With PBE, we obtain for the (110) facet of Si2CGe in Pmn21, no. 31 (12.7-Å-thick slab) an EA of 4.41 eV.

Measurements on AlN (wurtzite, P63mc) find an electron affinity of 1.9 eV (298 K). With RPBE, we obtain for the (110) surface of AlN in F-43m (14.0 Å film) an EA of 2.91 eV.

With PBE, we obtain for the (11-20) facet of GaInSb2 in P3m1, no. 156 (6.7-Å-thick slab) an EA of 4.21 eV.

Calculations on the (11-20) surface of CdZnSSe in P3m1 (4.1 Å film) with LDA yield an EA of 3.77 eV.